Simulation summary

With LDA, we obtain for MoWVSnS8 (Cm) (remark: doubtful: it includes the strain energy of another functional's geometry) an energy of mixing from W2VSnS8 and Mo2VSnS8 in the Imm2 structure of -0.996 meV/atom.